r2SCAN+rVV10 gives cubic LaNi$_2$ in Fd$\bar{3}$m, cubic (at the lattice parameters of LaRh$_2$) a density of electronic states g(E) within roughly 0.2 eV on either side of the Fermi level of 0.567 states/eV per atom and a maximum spin magnetic moment on a single atom of 0.000 Bohr magnetons. HSE06 predicts that cubic Li$_2$PtGa in F$\bar{4}$3m, cubic has a density of electronic states g(E) within roughly 0.2 eV on either side of the Fermi level of 0.289 states/eV per atom and a Fermi velocity averaged over the Fermi surface of 10.35 10⁵ m/s.